Calculated properties

Q: What does r2SCAN on HSE06 geometries give for the complex formed by zirconium replacing aluminum and the hydrogen interstitial (Zr_Al–H_i) in wurtzite AlN (P6_3mc) (charge +1, spin 1/2, about Cs symmetry, nucleus: N with 3 Al at 1.90 to 1.92 Å and 1 Zr at 2.09 Å, 2.19 Å from the atom with the most spin) (remark: this charge is never the stable one)?
A: The ¹⁴N NQCC is -0.76 MHz and the N↑ − N↓ in the atom's Voronoi cell is 0.050 electrons.

Task: estimate the DD-r2SCAN result for the complex formed by lanthanum replacing hafnium and tantalum replacing hafnium (La_Hf–Ta_Hf) in HfO2 (Pca2_1) (in its lowest form at each charge) (remark: the supercell may bias an open shell's anisotropy; not checked against measurements).
Answer: linear strain dependence of the formation energy under in-plane biaxial tension on (001), defect charge -3, Fermi level pinned at the valence band edge -226 meV/% and first derivative of the defect formation energy with respect to tensile strain, [100] uniaxial stress, q = -3, Fermi level pinned at the top of the valence band -31 meV/%

Task: estimate the r2SCAN+rVV10 result for antipolar Pbca-HfO2 with 6.25% of the host cations replaced by barium and 3.12% of the oxygen sites left vacant to compensate (clamped to the polar phase's (001) plane at +2% biaxial strain, in its own lowest orientation, one quasi-random Hf30Ba2O62 cell).
Answer: average effective coordination number of Ba 7.1, average bond length lav of Ba 2.643 angstrom, average effective coordination number of Hf 6.5, average bond length lav of Hf 2.134 angstrom, average effective coordination number of O 3.2 and average bond length lav of O 2.134 angstrom

Q: What does PBEsol on HSE06 geometries give for the complex formed by a gallium substitutional and a nitrogen substitutional (Ga_Ge–N_Ge) in diamond-cubic Ge (at the measured lattice, charge -1, spin 1/2, about C3v symmetry, nucleus: Ge with 4 Ge at 2.45 to 2.47 Å, 6.36 Å from the atom with the most spin, mean of 6 alike) (remark: the cell is far too small for this state; sensitive to the k-mesh; the isotropic part lacks core polarization)?
A: The isotropic component of the germanium-73 hyperfine tensor is -15.8 MHz and the ⁷³Ge dipolar hyperfine constant T (A∥ = a_iso + 2T) is -0.33 MHz.

Task: estimate the rev-vdW-DF2//r2SCAN+rVV10 result for initially bare Ir(100), after adsorbing 0.9 N per nm² (1.18 nm² cell) (remark: r2SCAN+rVV10 missed its lab check on level shifts).
Answer: surface work function 5.80 eV and change in surface work function compared with the surface before modification 0.00 eV

Task: estimate the r2SCAN ΔSCF on r2SCAN+rVV10 geometries result for a C atom (in a molecule with no bond to the surface; bonded to 3 H and C) of intact adsorbed (1,3-cyclohexadiene)(methylcyclopentadienyl)iridium on (101) face of alpha-cristobalite SiO2 carrying 4.9 hydroxyls per square nanometre as single silanols (coverage 0.61 per nm²) (remark: not checked against measurements).
Answer: core-level C 1s binding-energy shift (relative to C bonded to 3 H and C in gaseous Ir(MeCp)(chd)) -0.29 eV, initial-state part of the C 1s shift (relative to C bonded to 3 H and C in gaseous Ir(MeCp)(chd)) 0.29 eV and final-state (screening) part of the C 1s shift (relative to C bonded to 3 H and C in gaseous Ir(MeCp)(chd)) -0.58 eV

Task: estimate the optB88-vdW//rev-vdW-DF2 result for the reaction O2* → 2 O* on Ru(10-15) precovered with 0.6 cymene per nm² (1.69 nm² cell, cymene: p-cymene) (remark: the same calculation in rev-vdW-DF2 missed its lab check on clean surfaces' barriers; the search may have missed a lower arrangement of the layer).
Answer: reverse activation barrier from the separately adsorbed products 3.59 eV

Task: estimate the PBEsol on HSE06 geometries result for the complex formed by carbon replacing aluminum and silicon replacing aluminum (C_Al–Si_Al) in α-Al2O3 (charge -1, spin 1/2, about C1 symmetry).
Answer: total spin-up minus spin-down population of the Al atoms 0.03 electrons, total spin-up minus spin-down population of the C atoms 0.66 electrons, total spin-up minus spin-down population of the O atoms 0.30 electrons and total spin-up minus spin-down population of the Si atoms 0.01 electrons

Task: estimate the r2SCAN on HSE06 geometries result for the complex formed by chlorine replacing oxygen and lithium replacing gallium (Cl_O–Li_Ga) in monoclinic Ga2O3 (charge 0, spin 1/2, on the Ga site with 4 O at a mean 1.84 Å and the O site with 3 Ga at a mean 1.91 Å, about C1 symmetry, nucleus: Cl with 1 Li at 2.27 Å and 2 Ga at 2.33 to 2.35 Å, part of the defect, 3.01 Å from the atom with the most spin) (remark: the isotropic part lacks core polarization; in a test radical the isotropic part was over 25% off the all-electron value).
Answer: ³⁵Cl isotropic hyperfine coupling constant 2.26 MHz and axial part b of the chlorine-35 hyperfine interaction (where A∥ = a + 2b) 3.13 MHz

Q: What does RPBE//rev-vdW-DF2 give for the elementary step AlH(hfac)* → hfac* + AlH* over Cu(111) (hfac: hexafluoroacetylacetonate) (remark: a much lower path may exist)?
A: The energy barrier for the surface reaction from the adsorbed initial state is 3.44 eV.

Task: estimate the optB86b-vdW result for a parallel bilayer of GaS sliding from AbbA BccB to AbbA CaaC stacking (under a vertical pressure of 8 GPa, sites lettered from the bottom, anions in capitals) (remark: not checked against measurements; this method probably binds layers somewhat too strongly).
Answer: energy barrier to lateral sliding of the layers 73.21 meV per unit cell and sliding energy barrier per unit area 6.552 meV/Å²

Task: estimate the r2SCAN with half a core hole result for the mean spectrum of 8 random O atoms in a-InGaZnO4 (cooling rate 3 K/ps) (defect-free, quenched sample 7, 1 eV broadening, energy scale calibrated to ZnO's measured peak) (remark: not checked against measurements; a learned potential made the glass).
Answer: height of the only peak in the O K-edge absorption cross-section 0.97 Mb

Task: estimate the ωB97M-V/SMD//B3LYP-D4 with no outer waters result for the aqueous conversion of [CuF4(H2O)2]⁻ (octahedral, triplet) to [CuF4]⁻ (square planar, singlet) (balanced by liquid water) (remark: not checked against measurements).
Answer: change in standard Gibbs free energy at 25 °C -3.0 kJ/mol

Task: estimate the HSE06 result for a regular Ge-Ge bond near the GeO2/Ge(001) interface with an H atom added (1.1 Å into the Ge from interface 1) (remark: one site in one model; the passivant doesn't stay bonded at the defect; the defect moves or rebonds away from this site; includes a wider rearrangement of the stack; not checked against measurements).
Answer: energy gained on trapping H from an interstitial site 6.3 Å deep in the Ge with EF at Ge midgap 1.58 eV and binding energy relative to interstitial H at a depth of 6.3 Å in the Ge (positive if bound) with the Fermi level at the Ge conduction band minimum 1.58 eV

Q: What does LAK on r2SCAN geometries give for InAlP2 in space group P-4m2 doped to 1.4×10²¹ cm⁻³ with Si on the P sublattice (6.25% of sites) (ordered alloy, periodic array of neutral dopants, at the undoped r2SCAN lattice, no spin-orbit coupling) (remark: not checked against measurements)?
A: The Si contribution to the conduction band minimum is 1.3 % and the CB edge exchange splitting (minority spin minus majority spin) is 0.021 eV.

Q: What does HSE06 ΔSCF on r2SCAN geometries give for an O atom (neighbours Ga at 1.84 Å (which has 4 O), Ga at 1.91 Å (4 O), Ga at 1.94 Å (3 O); 2.43 Å from the defect) at an O vacancy (charge 0; the missing O was bonded to 2 In and 1 Ga; nearest metals Ga at 1.4 Å, In at 2.1 Å, In at 2.5 Å, Ga at 2.9 Å and Ga at 3.3 Å) in amorphous indium-gallium oxide (1:2 In:Ga) (remark: not checked against measurements; a learned potential made the glass)?
A: The ΔBE(O 1s) relative to the O mean in the defect-free film is 0.35 eV.

Q: What does r2SCAN give for an O atom (bonded to 2 Ga and 1 Zn; 2.43 Å from the defect) at an O vacancy with one H 2.0 Å away (charge -1; as H on metal; the missing O was bonded to 2 Ga and 2 Zn; the metals nearest to the vacant site are Ga at 1.5 Å, Zn at 1.6 Å, Ga at 2.0 Å, Zn at 2.7 Å and Zn at 2.8 Å) in amorphous gallium-zinc oxide (2:1 Ga:Zn) (remark: not checked against measurements; a learned potential made the glass; metals trap two of the electrons; without the cell's charged background, about 0.2 eV higher per unit of positive charge; with the core hole its sign may differ)?
A: The O 1s binding energy shift in the initial-state approximation, relative to the O mean in the pristine film is -0.57 eV and the initial-state contribution to the O 1s binding energy shift, referenced to the same atom with no defect present is -0.16 eV.

Q: What does transition-state theory on RPBE//r2SCAN+rVV10 give for the etch step (*Si)2(*SiH)Si(NH2) + HF(g) + HF(g) → (*Si)(*SiH)SiF(NH2) + *SiH + HF(g) (HF breaking the Si-Si back bond, with a second HF as the proton's relay) on Si(100)-(2×1), with one NH2 and one H on each dimer, and every NH2 on the same side of the row (1.18 nm² cell) (remark: r2SCAN+rVV10 missed its lab check on barriers; a higher saddle may lie on the way; a lower path may exist; the relay never takes the proton)?
A: The log10 of the rate constant in s⁻¹ for reaction from the adsorbed state at 25 °C is -19.9, the log10 of the rate constant in s⁻¹ for reaction from the adsorbed state at 250 °C is -5.3 and the log10 of the rate constant in s⁻¹ for reaction from the adsorbed state at 600 °C is 2.6.

Task: estimate the CCSD(T)//ωB97X-D3(BJ) result for the gas-phase dissociative ionization e⁻ + SiCl2(NMe2)2 → SiCl2(NMe2)⁺ + NMe2 + 2 e⁻ (remark: not checked against measurements).
Answer: thermochemical threshold at 0 K 10.87 eV

Task: estimate the HSE06 result for Na on Al's site in GaAl3P4 (P-43m) (an ordered alloy).
Answer: d_min(Na–P), q = -2 2.57 angstrom and Na displacement from the ideal lattice site, charge state -2 0.02 angstrom

Task: estimate the PBEsol (partly with r2SCAN force constants) + T-matrix and Boltzmann transport result for fluorine replacing carbon (F_C) in beta-SiC (charge +2, 1 unpaired electron, no free-carrier scattering) (remark: the same calculation in r2SCAN missed its lab check on dopants that give free carriers; the defect's scattering is probably a little low; leaves out scattering by the defect's spin or reorientation; may not be converged in the phonon mesh; rough, as it's largely extrapolated to long waves; from a small supercell, whose images affect the defect strongly; rough, as an atom is too loosely held to be harmonic).
Answer: 300 K lattice thermal conductivity at a defect density of 1E21 cm-3 55.5 W/m-K

Task: estimate the r2SCAN+rVV10 result for Zn(C2H5)2 on bare Ag(111) (coverage 0.87 per nm², intact).
Answer: substrate deformation energy E_def,sub 0.01 eV, distortion energy of the adsorbate, E_dist,ads 0.35 eV, E_int between the deformed adsorbate and surface -1.35 eV and adsorption energy contribution from nonlocal vdW correlation -0.53 eV

Q: What does PBEsol give for the band of the C-C stretch of CH bonded to two C and Ru (the lower in wavenumber of 2 such; one mode per cell) at the reacting site after the step RuCp2 → Ru(C5H5)* + C5H5* on bare Al(111) (1.1 nm² cell) (remark: such values missed their lab check in r2SCAN+rVV10; the product may have lower forms)?
A: The harmonic vibrational frequency is 1107 cm-1.

Task: estimate the r2SCAN+rVV10 result for the reaction SiCl4 → SiCl3* + Cl* (dissociative adsorption) on bare Rh(111) surface (0.99 nm² cell) (remark: r2SCAN+rVV10's magnetism here may be an artefact).
Answer: QTAIM (Bader) charge of the reacting Rh atom at the transition state -0.06 e, QTAIM (Bader) charge of the reacting Si atom at the transition state 2.85 e and QTAIM (Bader) charge of the reacting Cl atom at the transition state -0.72 e

Q: What does r2SCAN+rVV10 give for a 5-layer stack of InSe in AbbA BccB CaaC BccB CaaC stacking (sites lettered from the bottom, anions in capitals) (remark: not checked against measurements)?
A: The Ev relative to the top-surface vacuum level (maximum at k = 0.09 × ΓM from Γ) is -5.675 eV, the layer 1 character of the valence-band maximum (bottom layer = 1) is 10 %, the layer 2 character of the valence-band maximum (bottom layer = 1) is 24 %, the layer 3 character of the valence-band maximum (bottom layer = 1) is 31 %, the layer 4 character of the valence-band maximum (bottom layer = 1) is 25 % and the layer 5 character of the valence-band maximum (bottom layer = 1) is 10 %.

Task: estimate the LAK on r2SCAN geometries result for an O atom (bonded to 2 Ga and 2 Zn; 2.88 Å from the defect) at interstitial H (charge -1; as H on metal; nearest metals Ga at 1.6 Å, Ga at 2.6 Å, Ga at 2.7 Å, Ga at 2.8 Å and Zn at 2.9 Å) in amorphous gallium-zinc oxide (5:1 Ga:Zn) (remark: such values missed their lab check; a learned potential made the glass; usually not the lowest form at this charge).
Answer: C_Q(¹⁷O) -3.17 MHz

Q: What does rev-vdW-DF2 give for a single Sc-for-Zr substitution 4.3 Å under the terminating Si plane of ZrSi2(021) (axes c < a < b)?
A: The Sc height above the topmost atoms of the clean surface is -4.32 angstrom, the Sc offset from the lattice site is 0.01 angstrom, the nearest Sc–Si separation is 2.70 angstrom, the Bader charge on Sc is 1.32 e and the maximum host-atom displacement is 0.03 angstrom.

Q: What does DD-RSH-CAM give for interstitial Li in HfZrO4 (Cmmm) (remark: the carriers may be the host's own; a lower state may be missing; this method missed its lab check on levels)?
A: The ZPL energy for hole capture by the 0 charge state is 5.95 eV, the E_rel (h⁺ capture at q = 0) is 1.08 eV, the average phonon energy for hole capture in charge state 0 is 79 meV, the lower bound on the Huang–Rhys factor S for hole capture in charge state 0 is 13.6, the crossing-point barrier for nonradiative multiphonon hole capture by the center in charge state 0 is 5.50 eV and the vertical emission energy for radiative hole capture by the 0 state is 4.87 eV.

Q: What does r2SCAN on r2SCAN+rVV10 geometries give for intact adsorbed SiH(NMe2)3 on bare monoclinic ZrO2(-111) (coverage 0.75 per nm²)?
A: The vacuum-level shift upon adsorption (vs. the adsorbate-free surface) is -0.42 eV.

Task: estimate the B3LYP-D4/C-PCM result for the first intermediate in the aqueous cleavage of the Hf-O bond of Hf(OH)F2-OHf(OH)3 (a cluster model of HfO2) by HF2⁻ (3 further explicit waters, etchant at 1 mol/L, a path on which the metal first binds the new group; at this point: with the bond whole and a new group other than water on the metal).
Answer: hafnium–oxygen separation along the bond to the leaving group 2.153 angstrom

Task: estimate the r2SCAN result for Cd on Ga's site next to a vacancy of P in zinc-blende GaP (F-43m) (charge +2, atom: Cd with 3 P at 2.45 Å, part of the defect).
Answer: net Bader charge on Cd in the ground state 0.54 e

Q: What does RPBE on r2SCAN geometries give for Li impurity in Pd2Si (P-62m) (rich limits set by the pure elements or spontaneous vacancies, ignoring other compounds) (remark: the same calculation in r2SCAN missed its lab check; this route is in doubt)?
A: The equilibrium Ea for Pd-vacancy-assisted diffusion from the ground-state site, Pd-rich is 3.87 eV and the activation energy for Pd-vacancy-mediated diffusion at equilibrium under Si-rich conditions, referenced to the most stable site is 1.48 eV.